First-principles data

RuO2 [P42/mnm]
functional: r2SCAN+Gutzwiller
m*/m_band (Gutzwiller approximation): 1.09
Gutzwiller rms local moment √⟨m_z²⟩ at the most magnetic site: 1.46 μB